Calculated properties

Q: What does DFT-r2SCAN give for iron interstitial migration in iridium monosilicide (Pnma) (short axis b, intermediate axis a, long axis c)?
A: The Bader charge of Fe in the lowest-energy configuration is -0.20 e, the magnetic moment of the iron atom in the minimum-energy configuration is 1.79 Bohr magnetons, the ground-state relaxation volume is 12.2 Å3, the shortest Fe-Si distance in the lowest-energy state is 2.19 Å and the shortest Fe-Ir distance in the lowest-energy state is 2.50 Å.

Task: estimate the PBEsol on r2SCAN+rVV10 geometries result for a shorted capacitor of polar (Pca21) Hf0.5Zr0.5O2 (001) between Hf-ended HfN(111) electrodes (8 cation planes thick, ordered alloy, rock-salt HfN strained to fit the film, abrupt single-domain model, polarization counted from cubic fluorite, polarized from bottom to top, with one O moved from the film's outermost layer into the electrode at the top interface, one per 79 Å², neutral cell) (remark: the same calculation in r2SCAN+rVV10 missed its lab check; the electrode is strained by up to 5.3%; the film became distorted at an interface).
Answer: O transfer energy from the film into the electrode 6.42 eV

Q: What does DFT-r2SCAN give for a lithium–carbon defect pair (Liᵢ–C_O) in β-gallium(III) oxide (charge -1, on the O site with 4 Ga at 1.87 to 2.07 Å, atom: Ga with 5 O at 1.92 to 2.20 Å, 1 C at 1.97 Å and 1 Li at 2.25 Å, 2.0 Å from the defect)?
A: The ground-state Bader charge of Ga is 1.77 e and the shift in the QTAIM atomic charge of Ga from its value in the defect-free crystal is -0.23 e.

Q: What does r2SCAN+rVV10 give for the band of the bend of OH bonded to Si (mixed with the Si-O stretch of OH bonded to Si; motion of the slab's own bonds; the higher in wavenumber of 2 such; 2 modes per cell) at the reacting site before the step Al-O-H* + HfCl4 → Al-O-HfCl3* + HCl (earlier: AlMe3 monomer binds at O-H and loses Me as CH4, then H2O replaces the grafted group's Me with OH, releasing CH4 (twice)) on α-cristobalite SiO₂(101) with a single-silanol density of 4.9 nm⁻² (A_cell = 1.6 nm²) (remark: not checked against measurements)?
A: The IR band intensity per simulation cell (electric field along the surface normal) is 7.3 km/mol.

Task: estimate the r2SCAN+rVV10 result for the reaction N-GaEt2* + N2H4 → N-GaEt(NHNH2)* + C2H6 (co-reactant's ligand exchange; following N-H* + GaEt3 → N-GaEt2* + C2H6; the grafted Ga is bonded to one N and one NH2 of the surface) on β-Si₃N₄(0001) (NH₂: 6.0/nm², NH: 6.0/nm²) (lateral cell size 1.50 nm²).
Answer: top of the slab's occupied states referenced to vacuum before the step -4.59 eV, lowest unoccupied energy level of the starting slab with respect to vacuum -0.75 eV, post-reaction HOMO level of the slab relative to E_vac (any gaseous by-product removed) -4.24 eV and energy of the slab's lowest unoccupied state relative to the vacuum level after reaction and removal of any gas-phase product -0.72 eV

Task: estimate the binary-encounter-Bethe (BEB) theory on Hartree-Fock orbitals with an ωB97M-V threshold result for gaseous NBr (name: nitrogen monobromide) (remark: this method missed its lab check; its ionization threshold is unsure).
Answer: peak value of the total electron ionisation cross-section Q_ion 5.29 Å²

Task: estimate the r2SCAN+rVV10 result for Y/1H-MoSe₂ free-standing monolayer with a four-Se vacancy cluster made of two adjacent empty columns (one Y atom) (at the transition state for crossing the sheet) (remark: the highest hop lies on one face, not in the crossing).
Answer: energy penalty for distorting the sheet 0.81 eV

Q: What does LAK on r2SCAN geometries give for a Zn atom (bonded to 6 O; to 5 O without the defect; 2.17 Å from the defect) at interstitial H (charge -1; as a hydroxyl; nearest metals Zn at 2.2 Å, In at 2.4 Å, In at 2.6 Å, In at 2.8 Å and Ga at 3.3 Å) in amorphous In-Ga-Zn oxide (In:Ga:Zn = 2:3:1) (remark: such values missed their lab check; a learned potential made the glass; metals trap two of the electrons, and in HSE06 such forms are almost never as stable as charge +1)?
A: The ⁶⁷Zn quadrupolar coupling constant C_Q is 3.9 MHz.

Q: What does r2SCAN-D4//ωB97X-D3(BJ) give for the gas-phase dissociative electron attachment e⁻ + MnCp(CO)2(NCMe) → Mn(CO)2(NCMe)⁻ + Cp (NCMe: acetonitrile) (remark: not checked against measurements; the double hybrid and the other functionals disagree; a ground state's spin is unsure)?
A: The 0 K thermochemical threshold energy is 2.34 eV.

Q: What does r2SCAN-D4/SMD//B3LYP-D4 give for the aqueous oxidation of the Al-P bond of Al(OH)2(H2O)-PH2 (a cluster model of AlP) by H2O2 (3 further explicit waters, etchant at 1 mol/L, multistep oxidation) (remark: this method missed its lab check; includes the metal's uptake of water; the metal may hold too few waters)?
A: The free energy of the pre-reaction complex with respect to the isolated reactants at 25 °C is -20.6 kJ mol⁻¹, the relative Gibbs free energy of transition state 1 (H transfer, 25 °C, separated reactants = 0) is 14.3 kJ mol⁻¹, the ΔG(INT1) relative to the separated reactants, bond intact and no new ligand but water on the metal, 25 °C is -31.8 kJ mol⁻¹, the ΔG of TS2 vs. separated reactants (Al–O formation, 25 °C) is -25.8 kJ mol⁻¹, the relative Gibbs energy ΔG of INT2 (bond uncleaved, incoming non-water group bound to the metal, 25 °C, separated reactants as zero) is -42.6 kJ mol⁻¹ and the ΔG(separated reactants → TS3) at 25 °C with 2 H transfers in TS3 is -37.0 kJ mol⁻¹.

Task: estimate the r2SCAN ΔSCF result for Nb on Hf's site next to a vacancy of Hf in monoclinic HfO2 (P21/c) (charge -3, atom: O with 2 Hf at 1.93 to 2.00 Å, 2.1 Å from the defect) (remark: such values missed their lab check).
Answer: O 1s core-level shift relative to the same site in the perfect crystal -1.62 eV, ΔE_B(O 1s) relative to the perfect-crystal O site average -1.87 eV, initial-state term of ΔE_B(O 1s) (defective minus perfect crystal, same site) -1.49 eV and ΔE_B(O 1s) due to final-state effects (vs. the same site in the pristine host) -0.13 eV

Q: What does r2SCAN ΔSCF give for a Zn atom (neighbours O at 1.89, 1.95, 1.96 and 1.96 Å; nearest metal In at 2.91 Å) in amorphous In-Ga-Zn oxide (In:Ga:Zn = 10:1:1) (defect-free, quenched sample 6) (remark: not checked against measurements; a learned potential made the glass)?
A: The core-electron binding energy shift ΔCEBE of Zn 2p from the Zn mean in the defect-free film is -0.55 eV.

Task: estimate the DFT-r2SCAN result for an O atom (bonded to 1 In, 1 Ga and 1 Zn; 2.85 Å from the defect) at an O vacancy holding two H (charge +2; as one H on metal and a hydroxyl; the missing O was bonded to 2 In, 1 Ga and 1 Zn; nearest metals Zn at 2.0 Å, In at 2.2 Å, In at 2.3 Å, Ga at 2.5 Å and In at 3.4 Å) in amorphous phase of In-Ga-Zn-O with 1:2:1 cation stoichiometry (remark: such values missed their lab check; a learned potential made the glass).
Answer: C_Q(¹⁷O) 5.46 MHz and quadrupolar asymmetry 0.25

Task: estimate the r2SCAN+rVV10 result for one H atom on free-standing graphene with a divacancy rebuilt as three pentagons and three heptagons (remark: r2SCAN+rVV10 missed the one such barrier measured; bonds of the sheet break open).
Answer: activation energy for crossing the sheet from the site where it lands 2.67 eV, energy of the membrane-crossing transition state relative to the separated atom and sheet 0.01 eV, energy at the penetration saddle point, ½ H₂ reference 2.34 eV and saddle-point energy for passage through the sheet, relative to the pristine-sheet adatom 0.87 eV

Q: What does RPBE//rev-vdW-DF2 give for BH₃* dissociating to BH₂* + H* on Rh(111) at 2.5 Me-amd/nm² (1.57 nm² cell, Me-amd: N,N'-dimethylacetamidinate) (remark: any barrier to entering the layer is left out)?
A: The apparent activation energy relative to the gas-phase reactant is -1.71 eV.

Q: What does DFT-r2SCAN give for V_O + N near the interface of a-HfO₂ on a-SiO₂ (within non-crystalline HfO₂, 5.5 Å from interface no. 1) (remark: one site in one model; a lower structure may be missing; includes a wider rearrangement of the stack; not checked against measurements)?
A: The energy released on binding a free N atom, with the defect in charge state +2 both before and after is 2.03 eV.

Task: estimate the DFT-r2SCAN result for Cd migration by the vacancy mechanism in HfC (Fm-3m) (on C's site, paired with a vacancy of C) (remark: not checked against measurements).
Answer: impurity–vacancy binding energy (positive if attractive) 0.15 eV

Task: estimate the RPBE result for lattice diffusion of S in fcc Ir (remark: the same calculation in r2SCAN missed its lab check).
Answer: diffusion activation energy Q, including any defect formation 2.62 eV

Q: What does ωB97M-V with measured sublimation enthalpies and rev-vdW-DF2's formation energy of the solid give for the reaction Cu(P(CH3)3)(acac)(g) + 2 [AlH(CH3)2]2(g) → CuAl(s) + Al(acac)(CH3)2(g) + 2 Al(CH3)3(g) + P(CH3)3(g) + 2 H2(g) (acac: acetylacetonate) (remark: this method missed its lab check)?
A: The enthalpy of reaction at 298 K is -1.60 eV.

Q: What does PBEsol on HSE06 geometries give for substitutional platinum on the aluminum site (PtAl) in wurtzite aluminum nitride (P6₃mc) (charge -2, spin 1/2, about C1 symmetry, nucleus: Al with 4 N at 1.88 to 1.89 Å, 5.08 Å from the atom with the most spin)?
A: The quadrupole coupling constant C_Q(²⁷Al) is 0.24 MHz and the spin density integrated over the atom's Voronoi cell is 0.004 electrons.

Task: estimate the r2SCAN+rVV10 result for SrO:Mg (rock salt, 1 Mg_Sr in 16 f.u.) (equilibrium R3m lattice, pseudocubic axes a, b, c from shortest to longest) (remark: not checked against measurements).
Answer: unit cell parameter a 5.110 Å, cell length b 5.110 Å, c-axis lattice constant 5.110 Å, V_f.u. 33.35 Å3 and maximum lattice angle deviation from 90° 0.1 degrees

Q: What does DFT-r2SCAN give for hydrogen interstitial in a-In₂O₃ (q = -1, O–H group with O–In = 2.24, 2.33, 2.34 Å and H···O = 2.04 Å to the next O) (remark: a learned potential made the glass; this method's wavenumbers just missed their lab check)?
A: The calculated harmonic O-H stretch frequency is 3643 1/cm, the interatomic distance of the O–H bond is 0.971 Å and the Bader charge of H is 0.56 e.

Q: What does DLPNO-CCSD(T)/CBS//B3LYP-D4 plus ωB97M-V/SMD solvation with no outer waters give for the aqueous equilibrium [Cu(C2H3O2)2]⁻ + C2H3O2⁻ ⇌ [Cu(C2H3O2)3]²⁻ (ligand, in any protonation state: acetate) (remark: the same calculation in ωB97M-V/SMD missed its lab check; the method's mean absolute error on like measurements is 9.5 log units)?
A: The lg K for complex formation at 25 °C is -7.4.

Task: estimate the TASK on r2SCAN geometries result for InAlP₂ (space group P-4m2) in which Cd replaces 3.12% of the In atoms (3.4×10²⁰ cm⁻³) (ordered alloy, neutral dopants in a periodic supercell, undoped r2SCAN lattice parameters, without SOC) (remark: not checked against measurements).
Answer: Ω_cell × rms hole–dopant matrix element M_kk′ for k and k′ 0.48 Å⁻¹ apart at 0.17 eV from the band edge 210 eV Å³

Task: estimate the DFT-PBEsol result for randomly placed Y atoms on Al sites in Al3Y (P63/mmc) (6.2 per 100 lattice sites, or 8% of the Al sites).
Answer: atomic RMSD from ideal lattice sites 0.16 Å and maximum principal strain of any cell against the equal-volume ideal crystal, uncertainty up to 2 percentage points 1.7 %

Q: What does DFT-r2SCAN give for C on As's site next to interstitial H in zinc-blende AlAs (F-43m) (charge -2, C2v symmetry, local vibrational mode: the 14th highest of 14, mostly of atoms other than the defect's H and C, in a phonon gap) (remark: its lab check passed, but had no case like this)?
A: The harmonic isotope shift ν(¹³C) − ν(¹²C) for substitution of the defect C atom is -0.6 1/cm.

Q: What does DFT-PBEsol give for an isolated Co adatom on Ru(0001) with 25% Mg in the top layer (remark: the added element's arrangement is assumed)?
A: The distance to the closest Ru atom at the transition state for the easiest surface hop is 2.18 Å, the adatom height at the transition state of the easiest hop, relative to the clean surface's outermost atom is 1.32 Å, the net atomic charge from Bader analysis at the saddle of the easiest hop is -0.15 e and the absolute Hirshfeld spin moment of the adatom at the saddle point of the easiest hop is 1.79 Bohr magnetons.

Q: What does r2SCAN+rVV10 give for a loss peak (mostly the O-H stretch of OH bonded to three Ti) in the infrared difference spectrum (after less before, reacting groups only, field normal to the surface, 20 cm-1 line width) of the step O-H* + MoO2Cl2 → O-MoO2Cl* + HCl on TiN(111) with a full layer of O on the sites of the next N layer and H on one O in three (A_cell = 0.9 nm²) (remark: not checked against measurements; an idealized termination; the product may have lower forms)?
A: The magnitude of the negative IR difference peak per cell, as the intensity of one line of equal height is 130 km/mol.

Q: What does DFT-r2SCAN give for an O atom (bonded to 1 In and 3 Zn; 3.22 Å from the defect) at interstitial H (charge -1; as H on metal; nearest metals Zn at 1.7 Å, Zn at 1.7 Å, Zn at 2.6 Å, Zn at 2.7 Å and Zn at 3.0 Å) in amorphous In-Ga-Zn oxide (In:Ga:Zn = 2:1:3) (remark: not checked against measurements; a learned potential made the glass; usually not the lowest form at this charge; includes a lasting rearrangement of the glass; without the cell's charged background, about 0.2 eV higher per unit of positive charge; with the core hole its sign may differ)?
A: The initial-state O 1s binding energy relative to the average for oxygen in the defect-free film is 0.23 eV and the O 1s binding energy shift without final-state effects, relative to the same atom in the absence of the defect is -0.31 eV.

Task: estimate the DFT-r2SCAN result for Cr at the coincidence interface of Mo(110) with bcc Ta(110) (one solute atom per 0.63 nm², matched at 9:8 surface cells, rotated by 19.5°, Ta strained by 1.1% and 1.1%) (remark: not checked against measurements; an idealized interface, with no sites tried inside the Ta; an atom of the conductor has entered the other material).
Answer: free-surface segregation energy of a solute from a substitutional site in bulk Mo to the Mo fracture surface (negative if bound) -0.95 eV

Q: What does HSE06 on r2SCAN+rVV10 geometries give for AlN, layered hexagonal, buckling suppressed by constraint, cation-site dopants Mg (37.5%) and W (12.5%) (no applied stress, one SQS realization with cell contents Al₂₄Mg₁₈W₆N₄₈) (remark: not checked against measurements; a structure wasn't relaxed in its final electronic state; a structure has almost no gap, so the k-mesh may be too coarse; sensitive to the k-mesh or electronic state)?
A: The E − E_wz is 30.7 meV per formula unit.

Q: What does ωB97M-V/C-PCM//B3LYP-D4 give for HF-induced Si–O bond scission in Si(CH₃)(OH)₂–OSiH₃ (low-k OSG cluster model) in water (4 added explicit waters, c(etchant) = 1 mol/L, along the associative path) (remark: this method missed its lab check)?
A: The ΔG‡(25 °C, largest rise from reactants or any earlier minimum) is 70.9 kJ mol⁻¹ and the log₁₀(k_TST/s⁻¹) per bond (25 °C, [etchant] = 1 M) is 0.4.